DFT results

Calculations on RhNb in Pmma with r2SCAN yield a density of states within about 0.4 eV of the Fermi energy of 0.860 states/eV per atom, a Hill shear modulus of 71.29 GPa, a polycrystalline Young's modulus (Hill) of 194.2 GPa, a Poisson's ratio (Voigt–Reuss–Hill average) of 0.362, a speed of sound (longitudinal, polycrystalline) of 5.627 km/s and a polycrystalline shear wave velocity of 2.619 km/s.

With MS2, we obtain for Ag2CaSe4 in I41/a (under an applied pressure of 1 GPa) a density of states within about 0.4 eV of the Fermi energy of 0.221 states/eV per atom.

Calculations on Sn2CuPd9 in P4/mmm with PBEsol yield a density of states within about 0.4 eV of the Fermi energy of 0.800 states/eV per atom.

With r2SCAN, we obtain for TaSiC2 in P3m1 a density of states within about 0.4 eV of the Fermi energy of 0.300 states/eV per atom.

With BLYP, we obtain for CoIr5 in Amm2 (parallel magnetic moments) a density of states within about 0.4 eV of the Fermi energy of 1.434 states/eV per atom, a degree of spin polarisation around EF of 1.46 % and a largest local spin magnetic moment μ_spin of 1.588 μB.

With PBEsol, we obtain for SnHf3C2 in P63/mmc (at the lattice parameters of Hf3GaC2) a density of states within about 0.4 eV of the Fermi energy of 0.233 states/eV per atom.

Calculations on AuW2Se4 in Fd-3m with r2SCAN (remark: doubtful: the cells may be in different spin or electronic states, so their differences needn't come from the stated change) yield a density of states within about 0.4 eV of the Fermi energy of 0.921 states/eV per atom, a Hill shear modulus of 4.75 GPa, a polycrystalline Young's modulus (Hill) of 14.05 GPa, a C11 of 116.4 GPa, a C12 of 102.0 GPa and a C44 of 3.58 GPa.

With r2SCAN-L, we obtain for CdAl5 in Pmma (at the lattice parameters of Al5Zn) a density of states within about 0.4 eV of the Fermi energy of 0.350 states/eV per atom.